theta-Al2O3, nearest-neighbor V_Al–V_O pair, charge +1, spin 1, on the Al site with 4 O at a mean 1.77 Å and the O site with 3 Al at a mean 1.83 Å, about C1 symmetry, nucleus: Al with 6 O at 1.85 to 1.99 Å, 1.89 Å from the atom with the most spin, mean of 2 alike / PBEsol on HSE06 geometries / quadrupole coupling constant CQ(²⁷Al): 3.25 MHz / spin-up minus spin-down electron count in the atom's Voronoi cell: -0.005 electrons